First-principles data

Task: estimate the HSE06 result for the HgRbBr3 (001) surface (C2/m, no. 12) (10.2 Å thick layer).
Answer: calculated band-gap energy 3.72 eV

Task: estimate the HSE06 result for the PtIr3 (100) surface (I4/mmm, no. 139) (5.8 Å thick layer).
Answer: workfunction 5.63 eV

Task: estimate the HSEsol result for an I substitutional on S (I_S) (next to 1 Mo and 2 W) in MoW2SnS8 (Pmm2, no. 25) (substituted fraction x = 1/16).
Answer: density of states within about 0.4 eV of the Fermi energy 0.143 states/eV per atom

Task: estimate the SCAN+rVV10 result for Pd4Yb3 (R-3, no. 148).
Answer: density of states within about 0.4 eV of the Fermi energy 0.351 states/eV per atom

Task: estimate the MACE-MPA-0 (machine-learned potential) result for the LuYO3 (0001) surface (R-3, no. 148) (19.8 Å thick layer).
Answer: surface energy per unit area 1.38 J m-2

Q: What does r2SCAN+rVV10 give for C substituting for N (site 3 of 3) in Hf3ZrN3 (R3m) (1 in 12)?
A: The density of states within about 0.4 eV of the Fermi energy is 0.420 states/eV per atom.

Q: What does HSE06 give for Sr substituting for K (site 3 of 3) in K3TaNb2O9 (Pm) (1 in 6)?
A: The calculated largest E_g near the Fermi energy is 2.679 eV and the calculated energy gap between occupied and unoccupied states is 0.000 eV.

Task: estimate the rVV10 result for a free-standing 2D crystal of Zr3HfSe8 (R-3m, no. 166) (2L).
Answer: calculated band-gap energy 0.38 eV

Task: estimate the PBEsol result for Ga2PSb (Cm).
Answer: atomic volume 24.0 A^3/atom

Q: What does r2SCAN give for a Ge substitutional on O (Ge_O) in CuO (P4_2/mmc, no. 131) (substituted fraction x = 1/16)?
A: The lattice parameter along the a axis is 2.949 Å, the cell length c is 5.155 Å, the average distance from the dopant site to its 4 nearest neighbors is 2.257 Å and the change in cell volume per atom is 4.431 %.

Q: What does vdW-DF2 give for the (100) surface of PrRh2Si2 (I4/mmm) (4.0 Å film)?
A: The workfunction is 4.40 eV.

Q: What does LDA give for Sn substituting for P (next to 4 Al) in In2Al5P3As4 (R3m) (1 in 9)?
A: The total magnetic moment per cell is 0.993 μB and the maximum site-projected spin moment is 0.313 μB.

Task: estimate the rVV10 result for Sc substituting for Zr in ZrMo2O8 (C2/m) (1 in 4).
Answer: total magnetic moment per cell 1 μB and maximum site-projected spin moment 0.064 μB

Q: What does optPBE-vdW give for the Ru2Sc3Mg (110) surface (P4/mmm, no. 123) (6.8 Å thick layer) (remark: doubtful: it includes the strain energy of another functional's geometry)?
A: The surface energy per unit area is 1.64 J m-2.

Q: What does r2SCAN give for the Al5Cu (101) surface (P4/mmm, no. 123) (10.9 Å thick layer)?
A: The surface energy per unit area is 1.11 J m-2.

Q: What does r2SCAN give for the NiRu4V3 (100) surface (I4/mmm, no. 139) (4.2 Å thick layer)?
A: The density of states within about 0.2 eV of the Fermi energy is 1.336 states/eV per atom.

Task: estimate the AM05 result for PtPdGe (P4/nmm, no. 129).
Answer: density of states within about 0.4 eV of the Fermi energy 0.200 states/eV per atom

Q: What does PBEsol give for neutral antisite Mg on the Pd sublattice (Mg_Pd) in PdMg4Ba (Pmma, no. 51) (simulation box of 24 atoms)?
A: The density of states within about 0.4 eV of the Fermi energy is 0.605 states/eV per atom.

Q: What does optB86b-vdW give for a Sn substitutional on In (Sn_In) (site 2 of 2) in In3PtMg12 (P4/mmm, no. 123) (substituted fraction x = 1/6)?
A: The density of states within about 0.4 eV of the Fermi energy is 0.412 states/eV per atom.

Task: estimate the HSE06 result for the (100) surface of Pd2Al (Pnma) (10.8 Å film) (remark: doubtful: it includes the strain energy of another functional's geometry).
Answer: surface energy per unit area 1.65 J m-2

Q: What does r2SCAN+D3(BJ) give for a neutral vacancy on the S sublattice (V_S) (site 2 of 4) in NbHf3S8 (P-3m1, no. 164) (36-atom host supercell, chemical potentials taken from the elemental phases)?
A: The formation energy is 2.03 eV.

Q: What does GLLB-SC give for neutral antisite Ge on the Si sublattice (Ge_Si) in HfGe3Si2N8 (C2/m, no. 12) (simulation box of 28 atoms)?
A: The calculated largest E_g near the Fermi energy is 2.449 eV and the calculated energy gap between occupied and unoccupied states is 2.449 eV.

Task: estimate the r2SCAN result for a neutral Fe-on-Si antisite in Nb5Fe4Si4 (I4/m) (26-atom cell, from the pure elements) (remark: doubtful: the cells may be in different spin or electronic states, so their differences needn't come from the stated change).
Answer: formation energy 1.20 eV

Q: What does PBEsol give for a Ni substitutional on Ir (Ni_Ir) in AlCoIrTi (P4mm, no. 99) (substituted fraction x = 1/8)?
A: The substitutional energy is 0.66 eV.

Task: estimate the r2SCAN+D3(BJ)-ATM result for a N substitutional on O (N_O) (site 3 of 7) in Zr2La2GeO9 (C2/m, no. 12) (substituted fraction x = 1/18).
Answer: total magnetic moment per cell 1 μB and maximum site-projected spin moment 0.621 μB

Q: What does optPBE-vdW give for the Co2CsP2 (101) surface (I4/mmm, no. 139) (14.1 Å thick layer)?
A: The workfunction is 4.06 eV.

Q: What does mBEEF give for W2SrBaO8 (I-4, no. 82)?
A: The calculated band-gap energy is 4.99 eV.

Q: What does r2SCAN give for a free-standing 2D crystal of SnZr2Hf2S10 (C2/m, no. 12) (1L nanosheet) (remark: doubtful: it includes the strain energy of another functional's geometry)?
A: The formation energy per atom is -1.52 eV atom⁻¹.

Task: estimate the LDA result for the NbCa2N3 (001) surface (C2/c, no. 15) (7.9 Å thick layer).
Answer: EA 1.59 eV

Q: What does PBEsol give for a neutral vacancy on the Bi sublattice (V_Bi) in BiAuPdPt (F-43m, no. 216) (32-atom host supercell, chemical potentials taken from the elemental phases) (remark: doubtful)?
A: The formation energy is 1.36 eV.

Task: estimate the r2SCAN result for Al8P5BiAs2 (Pm, no. 6).
Answer: average electron effective mass 0.28 m0

Task: estimate the r2SCAN result for a Ru substitutional on Mn (Ru_Mn) in rock-salt MnN (substituted fraction x = 1/16) (remark: not the ground state).
Answer: density of states within about 0.4 eV of the Fermi energy 0.395 states/eV per atom, spin polarisation in the vicinity of the Fermi level 46.22 %, total magnetic moment per cell 57.68 μB and maximum site-projected spin moment 3.546 μB